Calculated properties

gas-phase reaction In(NEt2)3 + H2S → In(NEt2)2(SH) + HNEt2 / transition-state theory on ωB97M-V (remark: not checked against measurements; the reactants first form a complex; the barrier from the reactants' complex may be much higher) / log10 of the pseudo-first-order rate constant in s⁻¹ at 100 Pa of co-reactant and 200 °C 3.6 / log10 of the pseudo-first-order rate constant in s⁻¹ at 100 Pa of co-reactant and 300 °C 3.2 / log10 of the pseudo-first-order rate constant in s⁻¹ at 100 Pa of co-reactant and 400 °C 2.9
Hf0.5Zr0.5O2 with tungsten on 6.25% of its cation sites and charge-compensating vacancies on 3.12% of its cation sites, in the polar orthorhombic Pca2_1 phase, zero external stress, single Zr15Hf14W2O64 SQS cell, concerted ferroelectric switching by O migration across the cation layers via Pbcm / r²SCAN (remark: the same calculation in r2SCAN+rVV10 missed its lab check; real films switch at far lower fields) / intrinsic Ec from the steepest slope of the path (forward) 17.3 MV/cm / intrinsic Ec from the steepest slope of the path (backward) 22.4 MV/cm
isolated slab of 6 cation layers cleaved from bulk rutile GeO2 (P42/mnm) along the (101) plane, 2×1 surface unit cell, area 46 Å², NH3 adsorbed on both sides, 1 on each / one-shot HSE06 on r²SCAN+rVV10 orbitals and geometries (remark: this method missed its lab check; sensitive to the arrangement of H; the k-mesh can miss a band edge) / ionization energy from the bulk VBM averaged over both surfaces 6.97 eV
Sn single atom on defective free-standing graphene with one C vacancy / r²SCAN+rVV10 (remark: this method missed its lab check) / E_ads at the most favorable site, referenced to the isolated atom, positive for binding 4.62 eV / ETS − E_free atom for penetration through the sheet -0.14 eV / most favourable site energy per Sn atom relative to bulk Sn -1.23 eV / energy relative to bulk Sn at the transition state for passing through 3.25 eV / most favourable site energy, adatom on the perfect sheet taken as zero -4.16 eV / saddle-point energy for permeation through the sheet, relative to an adatom on the pristine sheet 0.32 eV
rearranged form of bare β-Ga2O3(010), after adsorbing 10.2 HCl per nm², removal of one surface atom as GaCl3(g), 1.37 nm² cell / rev-vdW-DF2//r²SCAN+rVV10 (remark: not checked against measurements; a rebuilt layer, which a real surface needn't reach; an upper bound) / energy required for removal at the least strongly held site found, any ligands being taken from the surface 1.46 eV
C-type scandium oxide, Al at an interstitial site (Al_i) / r²SCAN (remark: the spin is unsure; a lower state may be missing) / number of unpaired electrons in the +3 charge state 0.0 / number of unpaired electrons in the +1 charge state 0.0 / number of unpaired electrons in the 0 charge state 1 / Al site-projected magnetic moment inside the PAW augmentation sphere, defect charge 0 0.00 Bohr magnetons
beta-silicon nitride, Pt at an interstitial site (Pt_i), charge -1, spin 1/2, about C3h symmetry, nucleus: Si with 4 N at 1.76 to 1.78 Å, 2.58 Å from the atom with the most spin, mean of 3 alike / PBEsol on HSE06 geometries (remark: this charge is never the stable one) / net unpaired spin inside the atomic Voronoi polyhedron 0.028 electrons
B at the coincidence interface of Ru(0001) with β-Si3N4(0001), one solute atom per 1.58 nm², matched at 25:3 surface cells, rotated by 30°, Si3N4 strained by 2.6% and 2.6% / GGA-PBEsol (remark: the same calculation in r2SCAN missed its lab check; an idealized interface, with no sites tried inside the Si3N4; includes a transfer of charge that parted faces wouldn't have) / Rice-Wang ΔW_sep per solute, solute retained on the cleaved Si3N4 surface (< 0 embrittling) 1.31 eV
single-layer MoS2 with 11.5 adsorbed Cl atoms per nm², removal of one surface atom as MoCl5(g), surface area of 1.40 nm² per cell / RPBE//r²SCAN+rVV10 (remark: not checked against measurements; a rebuilt layer, which a real surface needn't reach; an upper bound) / energy required for removal at the least strongly held site found, any ligands being taken from the surface -0.63 eV
isolated system of one neutral zirconium atom and one neutral rhenium atom, lowest-energy electronic solution found, vs. two non-interacting atoms / scalar-relativistic r²SCAN (remark: not checked against measurements) / interaction energy at a separation of 0.8 Å 612.7 eV / interaction energy at a separation of 0.9 Å 365.4 eV / interaction energy at a separation of 1 Å 218.8 eV
Cl-covered α-cristobalite SiO2(101) (Cl coverage 4.9 nm⁻²), reaction Cl* + aniline → NHPh* + HCl, 1.63 nm² supercell, gas pressure 10 Pa / transition-state theory on ωB97M-V//r²SCAN+rVV10 (remark: not checked against measurements) / Arrhenius activation energy for desorption of the gaseous product at 250 °C 0.21 eV / log10[k_des(product) (s⁻¹)] at 250 °C 13.0
gas-phase reaction SiI(CH3)3 → Si(CH2)(CH3)2 + HI / r²SCAN+rVV10//PBE0-D3(BJ) (remark: not checked against measurements) / enthalpy change for the reaction at 298 K 314.0 kJ/mol